Calculated properties

Calculations on substitutional Fe on the In site in Pd3In (Pm-3m) (substituted fraction x = 1/8) with HISS yield a mean density of states in a window of roughly ±0.4 eV centred on EF of 0.440 states/eV per atom, a spin polarisation in the vicinity of the Fermi level of -10.48 %, a net spin magnetization integrated over the cell of 4.075 μB and a largest on-site spin moment of 3.974 μB.
Calculations on the (100) facet of MnFeS3 (P2_1/m) (11.1 Å thick) with PBEsol+DMFT yield a largest lasting magnetic moment of any d shell in the paramagnetic regime of 3.233 μB and a maximum equal-time d-shell moment of 3.461 μB.
With PBEsol, we obtain for SiO2 (silica) (P1) an a-axis length of 4.930 Å, a unit-cell edge length b of 7.101 Å and a c-axis lattice parameter of 7.107 Å.
Calculations on substitutional Se on the O site (site 1 of 2) in La2CdZnAs2O2 (P-4m2) (substituted fraction x = 1/16) with LDA yield a computed widest band gap in the vicinity of the Fermi level of 0.771 eV and a computed HOMO-LUMO gap of 0.771 eV.